Calculated properties

* HfSe2 in P-3m1, interstitial F: r2SCAN+rVV10, against HSE06's band edges donor level below the CBM 0.94 eV, defect acceptor level above the valence band edge 0.21 eV, depth ΔE of the deepest defect level from the closer of E<sub>c</sub> and E<sub>v</sub> 0.21 eV
* antiperovskite trisodium oxybromide: DD-RSH-CAM with spin-orbit coupling theoretical band gap E<sub>g</sub> 5.49 eV
* rhombohedral Mg<sub>15</sub>MnSi<sub>8</sub>O<sub>32</sub> in No. 166: r2SCAN0 ΔE<sub>f</sub> -3.04 eV atom⁻¹
* triclinic OsZn<sub>16</sub>Sn<sub>15</sub>Sb<sub>16</sub>P<sub>16</sub> in No. 1: r2SCAN+rVV10 shear modulus μ 34 GPa, modulus of elasticity 86 GPa
* trigonal Sr<sub>24</sub>CrHf<sub>5</sub>O<sub>36</sub> in No. 147: r2SCAN0 theoretical band gap E<sub>g</sub> 3.98 eV
* (11-21)-oriented hexagonal EuZn<sub>5</sub> surface in No. 191: r²SCAN (remark: on (11−21), N next to Eu, H to Eu and Zn) r2SCAN NH<sub>3</sub>(g) dissociative chemisorption barrier 0.51 eV, r2SCAN activation energy for dissociation of adsorbed NH<sub>3</sub> 1.41 eV, E<sub>TS</sub>(NH<sub>3</sub> dissociation, r²SCAN) 0.509 eV
* tetragonal AgGaTe<sub>2</sub> (silver gallium telluride) in No. 122, (102) facet: r2SCAN+rVV10 surface energy 0.43 J/m^2
* rhombohedral MgPtF<sub>6</sub> in No. 148: r²SCAN magnetization M 0.00 μB per atom